First-principles data

compound	space group	functional	computed electronic band gap [eV]
Li2AuGeTe4	I-42m, tetragonal	r²SCAN+rVV10	0.00
Li2Ga	P6/mmm	r2SCAN meta-GGA	0.00
Ag8NbP7N16	P-4	r²SCANh	2.68
Ba2Mg2As2S	R-3m, rhombohedral	HSE06 hybrid DFT	1.79